First-principles data

[r2SCAN with HSE06 band edges] cubic perovskite strontium metasilicate, Sr-site Eu (EuSr): ZPL (h⁺ capture at q = 0) = 3.31 eV, relaxation energy E_rel (hole capture, initial charge 0) = 0.77 eV, avg. phonon energy (h⁺ capture at q = 0) = 76 meV, lower-bound estimate of the Huang–Rhys parameter S for hole trapping in charge state 0 = 10.1, classical energy barrier for hole capture by multiphonon emission at charge 0 = 2.11 eV, PL band maximum ħω_max for radiative capture of a VBM hole in charge state 0 = 2.54 eV
[r2SCAN with HSE06 band edges] InAuS (#14), In-site Cr (CrIn), in the growth that favours it most (remark: further charges may be stable): E_form at the VBM (q = +1) = 1.93 eV, E_form at the VBM (q = 0) = 2.18 eV, E_form at the VBM (q = -1) = 3.13 eV, E_form at the VBM (q = -2) = 4.72 eV, E_form at the VBM (q = -3) = 6.67 eV
[r²SCAN] KHTeOF4 (P21), (001) surface, ending in O over HF, from the bulk band edges: electron affinity χ = 1.8 eV
[HSE06] Hf₀.₈₈₆Zr₀.₁₁₄S₂ (#164), disordered solid solution: M-point conduction band edge relative to the VBM = 1.95 eV, conduction band edge near k = (0, 0.29, 0.26) relative to the VBM = 2.19 eV